Simulation summary

Compound; Theory; Remark; Result
amorphous (Ga0.74Al0.26)2O3; r²SCAN+rVV10; a learned potential made the glass; "Cahill-Watson-Pohl minimum thermal conductivity at T = 300 K 1.2 W/(m·K); glass-limit thermal conductivity from Cahill's formula for T ≫ ΘD 1.4 W/(m·K); longitudinal speed of sound 6.13 km s⁻¹; vT 3.24 km s⁻¹"
amorphous Sn-Ga-Al-O (cation ratio Sn:Ga:Al = 40:36:24); r²SCAN+rVV10; a learned potential made the glass; "harmonic cV at 100 K 0.175 J g⁻¹ K⁻¹; harmonic cV at 150 K 0.272 J g⁻¹ K⁻¹; harmonic cV at 200 K 0.351 J g⁻¹ K⁻¹; harmonic cV at 250 K 0.412 J g⁻¹ K⁻¹; harmonic cV at 300 K 0.458 J g⁻¹ K⁻¹; harmonic cV at 400 K 0.519 J g⁻¹ K⁻¹"